Simulation summary

According to MACE-MPA-0 (machine-learned potential), Sr4Hg5La (space group P4/mmm, #123) has a bulk modulus of 31 GPa. According to DFT-LDA, Hf3ZrSe3Te5 (space group P3m1, #156) (remark: doubtful: it includes the strain energy of another functional's geometry) has a formation energy of -1.00 eV/atom.